compound  symmetry  case  functional  result  experiment
TiW2NbO8  Cmm2  (010) surface, 3.4 Å thick  HSE06  average DOS within approximately ±0.2 eV of the Fermi level 0.214 states/eV per atom  -
ramsdellite titanium dioxide  -  -  r2SCAN  heat of formation -3.31 eV atom⁻¹  TiO2 (phase not stated): formation enthalpy -945.4 kJ/mol